crystal; system; functional; remark; energy of the vertical +1 → 0 charge transition level measured from the valence band edge of amorphous InGa₃Zn₂O₈ [eV]; reorganization energy in the final charge state, q = +1 → 0 [eV]; ΔQ (+1/0) [amu^½ Å]
O vacancy in the vicinity of the a-InGa₃Zn₂O₈/a-HfO₂ interface; 1.4 Å from interface 1 in a-InGa₃Zn₂O₈, coordinated by 2 Ga and 1 Hf; hybrid DFT (HSE06); "one site in one model; a metastable level; the glass itself may hold the carrier; includes a wider rearrangement of the stack; not converged with the cell's size; this method missed its lab check; includes rebonding"; 3.64; 1.55; 21.1